DFT results

Task: estimate the PET-OMat-S+D3(BJ) (machine-learned potential) result for Ge substituting for Si (site 1 of 2) in NaSi (space group C2/c) (1 in 16).
Answer: substitution energy -0.3 eV

Q: What does SCAN give for the (100) facet of NbAs (niobium arsenide) (space group I4_1md, no. 109) (film thickness 5.2 Å)?
A: The work function is 4.5 eV.